DFT results

formula, system, theory, remark, formation energy in charge state -1 [eV]
interstitial O in amorphous In-Ga-Zn oxide (In:Ga:Zn = 1:3:6), "at a site where it rests at charge 0 as a peroxide ion, with O bonded to Ga at 1.95 Å, Zn at 2.00 Å, Zn at 2.23 Å, and O bonded to In at 2.31 Å, In at 2.36 Å, Fermi level at the conduction band minimum, against ½O2", DD-PBE0, "a learned potential made the glass; not checked against measurements, and a related check on crystals missed; a single hole may be bound too weakly; one site in one model", -0.04